Calculated properties

The reaction O-H* + Ru(EtCp)2 → O-Ru(EtCp)* + EtCpH (Ru(EtCp)2 = bis(ethylcyclopentadienyl)ruthenium) at a full inhibitor layer of pivalic acid (bound by tBuCOOH + OH* → C5H9O2* + H2O; 0.7 per nm²) on SiOCH, modeled as methylated amorphous SiO2 with 2.8 Si-CH3 and 1.4 OH per nm² (surface cell area 1.45 nm²) was studied in r2SCAN+rVV10 (remark: not checked against measurements; one patch of a glass that a learned potential made; the slab may have a lower form), where its E_TS − E(separated reactants) equals 1.80 eV, its energy barrier with respect to the adsorbed state equals 2.54 eV, its inhibitor-induced shift in transition-state energy (inhibited minus uninhibited surface, each at its best site) equals 0.61 eV, its reaction energy before product desorption, relative to the separated reactants equals 0.98 eV and its ΔE, separated reactants → separated products equals 2.40 eV.

The reaction O-H* + MoOCl4 → O-MoOCl3* + HCl at a full inhibitor layer of aniline (bound by aniline + OH* → C6H6N* + H2O; 4.5 per nm²), less one molecule per cell, on amorphous Al2O3 film surface with an areal OH density of 7.2/nm² (surface cell area 1.11 nm²) was studied in HSE06-D3(BJ)//r2SCAN+rVV10 (remark: not checked against measurements; from a constrained structure, not a true saddle; one patch of a glass that a learned potential made; the slab has a lower form; the true top may be higher), where its E_TS − E(separated reactants) equals 0.45 eV, its energy barrier with respect to the adsorbed state equals 1.89 eV and its inhibitor-induced shift in transition-state energy (inhibited minus uninhibited surface, each at its best site) equals 1.83 eV.

The reaction Zr(NMe2)4 → Zr(NMe2)3* + NMe2* (Zr(NMe2)4 = tetrakis(dimethylamido)zirconium) at a full inhibitor layer of (dimethylamino)trimethylsilane (bound by SiMe3(NMe2) → SiC5H14N* + ½ H2; 2.0 per nm²) on clean W(110) (surface cell area 1.48 nm²) was studied in r2SCAN+rVV10 (remark: not checked against measurements; other bonds change too; the inhibitors move aside, over an unknown barrier), where its E_TS − E(separated reactants) equals 0.53 eV, its energy barrier with respect to the adsorbed state equals 1.23 eV, its inhibitor-induced shift in transition-state energy (inhibited minus uninhibited surface, each at its best site) equals 4.25 eV and its reaction energy before product desorption, relative to the separated reactants equals -0.08 eV.

The reaction MoCl5 → MoCl4* + Cl* at a full inhibitor layer of (dimethylamino)trimethylsilane (bound by SiMe3(NMe2) + H* → SiC3H9* + C2H7N; 2.5 per nm²) on amorphous HfO2 with 6.7 OH per nm² (1.19 nm² cell) was studied in optB88-vdW//r2SCAN+rVV10 (remark: not checked against measurements; one patch of a glass that a learned potential made), where its E_TS − E(separated reactants) equals 0.33 eV, its energy barrier with respect to the adsorbed state equals 1.25 eV, its inhibitor-induced shift in transition-state energy (inhibited minus uninhibited surface, each at its best site) equals 2.69 eV and its reaction energy before product desorption, relative to the separated reactants equals 0.06 eV.

The reaction [C6H13S]* + HfCl4 → Cl* + [C6H13S]HfCl3* at a full inhibitor layer of hexanethiol (bound by HexSH → C6H13S* + ½ H2; 5.7 per nm²), less one molecule per cell, on clean Ru(0001) (surface cell area 1.57 nm²) was studied in optB88-vdW//r2SCAN+rVV10 (remark: not checked against measurements; the top may be a constrained point on the way into the layer), where its E_TS − E(separated reactants) equals 0.12 eV.

The reaction Si-O + HF → Si-F + H-O of one molecule with one Si-O bond in Si2N2O (amorphous) (attack on Si bonded to 3 O and 1 N, cleaving one 1.63 Å bond to O that bridges 2 Si at 120°, site chosen for low TS energy) was studied in PBE0-D3(BJ) on r2SCAN+rVV10 geometries (remark: barely checked against measurements; a learned potential made the glass; probably about 0.2 eV too low, to judge by coupled cluster on molecules; the attacked bond doesn't fully break), where its saddle-point energy (isolated molecule + pristine glass taken as zero) equals 0.17 eV and its E_act with respect to the molecule's most favorable state next to the bond equals 0.64 eV.

The reaction N-H* + Ru(EtCp)2 → N-Ru(EtCp)* + EtCpH (Ru(EtCp)2 = bis(ethylcyclopentadienyl)ruthenium) on amorphous Si3N4 with 4.3×10¹⁴ cm⁻² NH2 and 4.3×10¹⁴ cm⁻² NH (surface cell area 1.16 nm²) was studied in optB88-vdW//r2SCAN+rVV10 (remark: r2SCAN+rVV10 missed its lab check on barriers; a higher saddle may lie on the way; a lower path may exist; its edge-sharing tetrahedra may be unusually reactive; one patch of a glass that a learned potential made; the slab has a lower form), where its E_TS − E(separated reactants) equals 1.29 eV.

Within optB88-vdW//r2SCAN+rVV10, the reaction [Cl]* + Ru(EtCp)2 → EtCp* + [Cl]Ru(EtCp) (Ru(EtCp)2 = bis(ethylcyclopentadienyl)ruthenium) at a full inhibitor layer of chlorotrimethylsilane (bound by SiMe3Cl → SiC3H9* + Cl*; 2.2 per nm²) on bare TiN(100) (1.78 nm² cell) (remark: not checked against measurements; from a constrained structure, not a true saddle; the reference layer relaxed to a lower form) is found to have an E_TS − E(separated reactants) of 2.47 eV and an energy barrier with respect to the adsorbed state of 3.47 eV.